{"compound": "gas-phase ligand exchange TiCpCl3 + AlH3 → TiHCpCl2 + AlH2Cl", "method": "transition-state theory with Eckart tunneling on r²SCAN-D4//ωB97X-D3(BJ)", "remark": "not checked against measurements; in ωB97M-V at 300 °C it's limited by collisions, so only an upper bound; overstated, as the saddle lies below the reactants", "log10 of the high-pressure-limit rate constant (cm³ molecule⁻¹ s⁻¹) at 100 °C": -9.5, "log10 of the high-pressure-limit rate constant (cm³ molecule⁻¹ s⁻¹) at 200 °C": -9.4, "log10 of the high-pressure-limit rate constant (cm³ molecule⁻¹ s⁻¹) at 300 °C": -9.4, "log10 of the high-pressure-limit rate constant (cm³ molecule⁻¹ s⁻¹) at 400 °C": -9.6}
{"compound": "gas-phase reaction MoOF4 + Si(OH)(NH2)3 → MoO(OSi(NH2)3)F3 + HF", "system": "second reactant: a molecular model of a silanol on nitride; surface modeled: silicon nitride", "method": "transition-state theory with Eckart tunneling on PW6B95-D3(BJ)//ωB97X-D3(BJ)", "remark": "not checked against measurements", "log10 of the high-pressure-limit rate constant (cm³ molecule⁻¹ s⁻¹) at 100 °C": -15.5, "log10 of the high-pressure-limit rate constant (cm³ molecule⁻¹ s⁻¹) at 200 °C": -15.5, "log10 of the high-pressure-limit rate constant (cm³ molecule⁻¹ s⁻¹) at 300 °C": -15.5, "log10 of the high-pressure-limit rate constant (cm³ molecule⁻¹ s⁻¹) at 400 °C": -15.5}
{"compound": "gas-phase protolysis Ni(CH2CHCH2)Cp + CH3OH → Ni(CH2CHCH2)(CH3O) + CpH", "method": "transition-state theory with Eckart tunneling on r²SCAN-D4//ωB97X-D3(BJ)", "remark": "the same calculation in ωB97M-V missed its lab check on rates", "log10 of the high-pressure-limit rate constant (cm³ molecule⁻¹ s⁻¹) at 100 °C": -26.9, "log10 of the high-pressure-limit rate constant (cm³ molecule⁻¹ s⁻¹) at 200 °C": -23.0, "log10 of the high-pressure-limit rate constant (cm³ molecule⁻¹ s⁻¹) at 300 °C": -20.9, "log10 of the high-pressure-limit rate constant (cm³ molecule⁻¹ s⁻¹) at 400 °C": -19.8}
{"compound": "gas-phase insertion Si(CH3)3(N(CH3)2) + SiF2 → CH3N(CH3)Si(CH3)2SiF2CH3", "method": "transition-state theory with Eckart tunneling on r²SCAN-D4//ωB97X-D3(BJ)", "remark": "the same calculation in ωB97M-V missed its lab check on rates; may be far slower at low pressure", "log10 of the high-pressure-limit rate constant (cm³ molecule⁻¹ s⁻¹) at 100 °C": -29.0, "log10 of the high-pressure-limit rate constant (cm³ molecule⁻¹ s⁻¹) at 200 °C": -26.3, "log10 of the high-pressure-limit rate constant (cm³ molecule⁻¹ s⁻¹) at 300 °C": -24.4, "log10 of the high-pressure-limit rate constant (cm³ molecule⁻¹ s⁻¹) at 400 °C": -23.2}
{"compound": "gas-phase abstraction Pt(CH3)2(cod) + OH → Pt(cyclo[CH2CH2CHCHCH2CHCHCH])(CH3)2 + H2O", "system": "cod: 1,5-cyclooctadiene", "method": "transition-state theory with Eckart tunneling on ωB97M-V//ωB97X-D3(BJ)", "remark": "not checked against measurements; overstated, as the saddle lies below the reactants", "log10 of the high-pressure-limit rate constant (cm³ molecule⁻¹ s⁻¹) at 100 °C": -11.3, "log10 of the high-pressure-limit rate constant (cm³ molecule⁻¹ s⁻¹) at 200 °C": -11.6, "log10 of the high-pressure-limit rate constant (cm³ molecule⁻¹ s⁻¹) at 300 °C": -11.8, "log10 of the high-pressure-limit rate constant (cm³ molecule⁻¹ s⁻¹) at 400 °C": -11.9}
{"compound": "the gas-phase ligand exchange Pt(CH3)3Cp + BH3 → PtH(CH3)2Cp + BH2CH3", "method": "transition-state theory with Eckart tunneling on PBE0-D3(BJ)//ωB97X-D3(BJ)", "remark": "not checked against measurements", "log10 of the high-pressure-limit rate constant (cm³ molecule⁻¹ s⁻¹) at 100 °C": -21.6, "log10 of the high-pressure-limit rate constant (cm³ molecule⁻¹ s⁻¹) at 200 °C": -20.1, "log10 of the high-pressure-limit rate constant (cm³ molecule⁻¹ s⁻¹) at 300 °C": -19.0, "log10 of the high-pressure-limit rate constant (cm³ molecule⁻¹ s⁻¹) at 400 °C": -18.3}
{"compound": "gas-phase H2 activation by RhCl(CO)2 through oxidative addition to yield RhH2Cl(CO)2", "method": "transition-state theory with Eckart tunneling on CCSD(T)//ωB97X-D3(BJ)", "remark": "the same calculation in ωB97M-V missed its lab check on rates; overstated, as the saddle lies below the reactants; may be far slower at low pressure; its basis overbinds saddles with such heavy atoms, so the barrier is probably too low", "log10 of the high-pressure-limit rate constant (cm³ molecule⁻¹ s⁻¹) at 100 °C": -8.8, "log10 of the high-pressure-limit rate constant (cm³ molecule⁻¹ s⁻¹) at 200 °C": -9.0, "log10 of the high-pressure-limit rate constant (cm³ molecule⁻¹ s⁻¹) at 300 °C": -9.4, "log10 of the high-pressure-limit rate constant (cm³ molecule⁻¹ s⁻¹) at 400 °C": -9.7}
{"compound": "gas-phase ligand exchange Pt(acac)2 + SiH2Cl2 → Pt(acac)Cl + SiH2ClOC(CH3)(CHC(CH3)(O))", "system": "acac: acetylacetonate", "method": "transition-state theory with Eckart tunneling on PBE0-D3(BJ)//ωB97X-D3(BJ)", "remark": "not checked against measurements", "log10 of the high-pressure-limit rate constant (cm³ molecule⁻¹ s⁻¹) at 100 °C": -30.7, "log10 of the high-pressure-limit rate constant (cm³ molecule⁻¹ s⁻¹) at 200 °C": -27.4, "log10 of the high-pressure-limit rate constant (cm³ molecule⁻¹ s⁻¹) at 300 °C": -25.2, "log10 of the high-pressure-limit rate constant (cm³ molecule⁻¹ s⁻¹) at 400 °C": -23.6}
{"compound": "gas-phase protolysis Ir(C2H4)2Cp + CH3OH → Ir(C2H4)2(CH3O) + CpH", "method": "transition-state theory with Eckart tunneling on PBE0-D3(BJ)//ωB97X-D3(BJ)", "remark": "the same calculation in ωB97M-V missed its lab check on rates", "log10 of the high-pressure-limit rate constant (cm³ molecule⁻¹ s⁻¹) at 100 °C": -35.6, "log10 of the high-pressure-limit rate constant (cm³ molecule⁻¹ s⁻¹) at 200 °C": -29.8, "log10 of the high-pressure-limit rate constant (cm³ molecule⁻¹ s⁻¹) at 300 °C": -26.4, "log10 of the high-pressure-limit rate constant (cm³ molecule⁻¹ s⁻¹) at 400 °C": -24.5}
{"compound": "gas-phase reaction Ru(C2H5)Cp(CO)2 + Si(NH2)4 → Ru(NHSi(NH2)3)(C2H5)(CO)2 + CpH", "system": "second reactant: a molecular model of an amino group; surface modeled: silicon nitride", "method": "transition-state theory with Eckart tunneling on PW6B95-D3(BJ)//ωB97X-D3(BJ)", "remark": "not checked against measurements; another of the model's groups binds in the highest saddle, which may lie too low", "log10 of the high-pressure-limit rate constant (cm³ molecule⁻¹ s⁻¹) at 100 °C": -30.4, "log10 of the high-pressure-limit rate constant (cm³ molecule⁻¹ s⁻¹) at 200 °C": -27.4, "log10 of the high-pressure-limit rate constant (cm³ molecule⁻¹ s⁻¹) at 300 °C": -25.5, "log10 of the high-pressure-limit rate constant (cm³ molecule⁻¹ s⁻¹) at 400 °C": -24.1}
{"compound": "gas-phase protolysis MoOCl4 + HN(CH3)2 → MoO(N(CH3)2)Cl3 + HCl", "method": "transition-state theory with Eckart tunneling on ωB97M-V//ωB97X-D3(BJ)", "remark": "this method missed its lab check on rates", "log10 of the high-pressure-limit rate constant (cm³ molecule⁻¹ s⁻¹) at 100 °C": -18.5, "log10 of the high-pressure-limit rate constant (cm³ molecule⁻¹ s⁻¹) at 200 °C": -17.7, "log10 of the high-pressure-limit rate constant (cm³ molecule⁻¹ s⁻¹) at 300 °C": -17.1, "log10 of the high-pressure-limit rate constant (cm³ molecule⁻¹ s⁻¹) at 400 °C": -16.7}
{"compound": "gas-phase reaction MoCl5 + Si(NH2)(OSiH3)3 → Mo(NH2)Cl4 + SiCl(OSiH3)3", "system": "second reactant: a molecular model of an amino group on oxide; surface modeled: silicon oxynitride", "method": "transition-state theory with Eckart tunneling on r²SCAN-D4//ωB97X-D3(BJ)", "remark": "not checked against measurements; overstated, as the saddle lies below the reactants", "log10 of the high-pressure-limit rate constant (cm³ molecule⁻¹ s⁻¹) at 100 °C": -19.3, "log10 of the high-pressure-limit rate constant (cm³ molecule⁻¹ s⁻¹) at 200 °C": -18.9, "log10 of the high-pressure-limit rate constant (cm³ molecule⁻¹ s⁻¹) at 300 °C": -18.6, "log10 of the high-pressure-limit rate constant (cm³ molecule⁻¹ s⁻¹) at 400 °C": -18.4}
{"compound": "gas-phase ligand exchange between SiHCl3 and AlH3 to form SiH2Cl2 and AlH2Cl", "method": "transition-state theory with Eckart tunneling on PBE0-D3(BJ)//ωB97X-D3(BJ)", "remark": "not checked against measurements; overstated, as the saddle lies below the reactants", "log10 of the high-pressure-limit rate constant (cm³ molecule⁻¹ s⁻¹) at 100 °C": -13.1, "log10 of the high-pressure-limit rate constant (cm³ molecule⁻¹ s⁻¹) at 200 °C": -13.1, "log10 of the high-pressure-limit rate constant (cm³ molecule⁻¹ s⁻¹) at 300 °C": -13.2, "log10 of the high-pressure-limit rate constant (cm³ molecule⁻¹ s⁻¹) at 400 °C": -13.2}
{"compound": "the gas-phase protolysis SiCl4 + H2O → SiCl3OH + HCl", "method": "transition-state theory with Eckart tunneling on PBE0-D3(BJ)//ωB97X-D3(BJ)", "remark": "the same calculation in ωB97M-V missed its lab check on rates", "log10 of the high-pressure-limit rate constant (cm³ molecule⁻¹ s⁻¹) at 100 °C": -24.6, "log10 of the high-pressure-limit rate constant (cm³ molecule⁻¹ s⁻¹) at 200 °C": -22.1, "log10 of the high-pressure-limit rate constant (cm³ molecule⁻¹ s⁻¹) at 300 °C": -20.4, "log10 of the high-pressure-limit rate constant (cm³ molecule⁻¹ s⁻¹) at 400 °C": -19.2}
{"compound": "TiCl4 + H2O2 → Ti(OOH)Cl3 + HCl (gas-phase protonolysis)", "method": "transition-state theory with Eckart tunneling on PBE0-D3(BJ)//ωB97X-D3(BJ)", "remark": "the same calculation in ωB97M-V missed its lab check on rates", "log10 of the high-pressure-limit rate constant (cm³ molecule⁻¹ s⁻¹) at 100 °C": -17.8, "log10 of the high-pressure-limit rate constant (cm³ molecule⁻¹ s⁻¹) at 200 °C": -17.0, "log10 of the high-pressure-limit rate constant (cm³ molecule⁻¹ s⁻¹) at 300 °C": -16.4, "log10 of the high-pressure-limit rate constant (cm³ molecule⁻¹ s⁻¹) at 400 °C": -16.0}
{"compound": "the gas-phase ligand exchange Ta(CH3)3Cl2 + AlH3 → TaH(CH3)2Cl2 + AlH2(CH3)", "method": "transition-state theory with Eckart tunneling on ωB97M-V//ωB97X-D3(BJ)", "remark": "not checked against measurements; one step's saddle wasn't found in DFT; overstated, as the saddle lies below the reactants", "log10 of the high-pressure-limit rate constant (cm³ molecule⁻¹ s⁻¹) at 100 °C": -9.4, "log10 of the high-pressure-limit rate constant (cm³ molecule⁻¹ s⁻¹) at 200 °C": -9.6, "log10 of the high-pressure-limit rate constant (cm³ molecule⁻¹ s⁻¹) at 300 °C": -10.0, "log10 of the high-pressure-limit rate constant (cm³ molecule⁻¹ s⁻¹) at 400 °C": -10.4}